Calculated properties

Crystal, Case, Functional, Remark, Core-level Cu 2p3/2 binding-energy shift (relative to the substrate's own line) [eV], Initial-state part of the Cu 2p3/2 shift (relative to the substrate's own line) [eV], Final-state (screening) part of the Cu 2p3/2 shift (relative to the substrate's own line) [eV]
bare Cu2O(111) surface, "surface Cu atom (bonded to H and O, and to C of the adsorbate; 0.6 Å below the adsorbate-free surface's top heavy atom) beside reacted AlEt3 (split into C4H10Al (on Cu and O) and C2H5O (with O from the slab, with no bond to the surface)), coverage 0.81 per nm²", r²SCAN ΔSCF on r²SCAN+rVV10 geometries, "its lab check passed, but had no case like this; another termination may be more stable; the surface is metastable, as it has a lower form; other products may be lower; less sure for a transition metal in a compound", 0.62, 0.19, 0.43